HSE06 gives a slab cut parallel to the (100) plane of Ca2Cu2Ga (about 8 Å thick) a density of states N(E) averaged over approximately E_F ± 0.2 eV of 0.300 states/eV per atom.
SG4 predicts that Ba4PtAg2 in C2/m has a density of states N(E) averaged over approximately E_F ± 0.2 eV of 0.600 states/eV per atom.
PBEsol gives the (11-20) surface of Ag3Cu in P-6m2 (4.2 Å film) a density of states N(E) averaged over approximately E_F ± 0.2 eV of 0.286 states/eV per atom.
r²SCAN predicts that Mg5Zn in P-6m2 has a density of states N(E) averaged over approximately E_F ± 0.2 eV of 0.353 states/eV per atom.
WC predicts that Ba2PtPdGa6 in R-3m has a density of states N(E) averaged over approximately E_F ± 0.2 eV of 0.286 states/eV per atom.
HSE06 predicts that the (001) surface of Pd4As in P-421c (8.5 Å film) has a density of states N(E) averaged over approximately E_F ± 0.2 eV of 0.398 states/eV per atom.
EV93 gives rutile iridium(IV) oxide a density of states N(E) averaged over approximately E_F ± 0.2 eV of 0.500 states/eV per atom.
r²SCAN gives the (100) facet of CaPdPtGe2 in I-4m2 (6.4 Å film) a density of states N(E) averaged over approximately E_F ± 0.2 eV of 0.378 states/eV per atom.
HSE06 predicts that the (110) surface of Mg3Ir2Ag in P4/mmm (6.7 Å film) has a density of states N(E) averaged over approximately E_F ± 0.2 eV of 0.459 states/eV per atom.
LDA predicts that Au3GeSb in P-1 has a density of states N(E) averaged over approximately E_F ± 0.2 eV of 0.329 states/eV per atom.
r2SCAN+SOC gives the (110) facet of Pt5Au in P4/mmm (3.9 Å film) (remark: doubtful) a density of states N(E) averaged over approximately E_F ± 0.2 eV of 1.238 states/eV per atom.
r2SCAN+rVV10 gives Ti3PdNi2 in P4/mmm a density of states N(E) averaged over approximately E_F ± 0.2 eV of 1.295 states/eV per atom.